Q: What does SevenNet-l3i5 (machine-learned potential) give for N₂SSn₂ in Immm?
A: The B0 is 99 GPa.

Q: What does r²SCAN give for C₄HfNb₂Ti in R3m?
A: The volume is 11.3 Å3/atom.

Task: estimate the r²SCAN result for Fe3Ni in Fm-3m (at 6 GPa).
Answer: density of states within about 0.2 eV of the Fermi energy 0.709 states/eV per atom, mean magnitude of the group velocity on the Fermi surface 3.341 10⁵ m/s, spin polarization near EF -63.82 % and maximum local spin moment 2.903 μB

Task: estimate the PET-OMat-S (machine-learned potential) result for Ge₄PbSe₅ in I4/mmm.
Answer: lowest zone-center optical phonon frequency (negative if imaginary) -109.1 cm^-1

Q: What does r²SCAN give for KLaGeO4 in P4/nmm?
A: The conduction-band effective mass is 0.39 m_0.

Task: estimate the rVV10 result for OsIrS4 in P2/m (on the lattice of OsIrSe4).
Answer: mean distance to the closest neighbouring atom 2.442 angstrom and mean distance between the sulfur site and the 3 closest atoms 2.446 angstrom

Q: What does DFT-LDA give for BrClIn₂O₂ in Pmm2 ([100], [001] shear strain component = +0.75%)?
A: The computed bandgap energy is 1.87 eV.

Task: estimate the r²SCAN+D4 result for Mg2CdZnTe4 in Cm.
Answer: computed bandgap energy 1.85 eV

Task: estimate the rVV10 result for NiRh in R3̄m (same cell size and shape as CoNi).
Answer: density of states within about 0.2 eV of the Fermi energy 1.676 states/eV per atom, mean magnitude of the group velocity on the Fermi surface 3.264 10⁵ m/s and maximum local spin moment 0.001 μB

Q: What does GGA-PBEsol give for SnSiO4 in Cmmm (+0.8% biaxial strain in the (001) plane) (remark: without LO-TO splitting)?
A: The highest phonon wavenumber at q = 0 (without LO–TO splitting) is 811 cm^-1.

Q: What does GGA-PBEsol give for TaNbC2 in P-6m2?
A: The lattice parameter along the a axis is 3.025 angstrom, the cell parameter along the c axis is 5.714 angstrom, the density is 10.92 g/cm^3 and the mean distance to the closest neighbouring atom is 2.254 angstrom.

Q: What does DFT-LDA give for AgAl₆Cu in P4/mmm (biaxial ε∥ = +1.6%, (001) plane)?
A: The lattice strain perpendicular to the (001) planes is -1.234 %.

Task: estimate the PET-OMat-S (machine-learned potential) result for Al₈C₃Si₃ in Cm (biaxial ε∥ = +1%, (001) plane).
Answer: strain-induced change in total energy 1.823 meV/atom and average of the two in-plane principal stresses (tension taken as positive) 1.798 GPa

Q: What does GGA-PBEsol give for NbNiPt in Imm2 (same cell size and shape as VPtNi)?
A: The mean distance to the closest neighbouring atom is 2.571 angstrom and the mean distance between the niobium site and the 12 closest atoms is 2.619 angstrom.

Q: What does r²SCAN give for Br₂Ca₆ClP₃ in P31m (remark: doubtful)?
A: The hole effective mass mh* harmonically averaged over directions is 1.256 m_0.

Task: estimate the SevenNet-l3i5+D3(BJ) (machine-learned potential) result for ordered W₀.₅Mo₀.₅Se₂ in P6̄m2 ([11̄00], [112̄0] shear strain component = +3.6%).
Answer: strain-induced change in total energy 3.171 meV/atom and shear stress component 1.410 GPa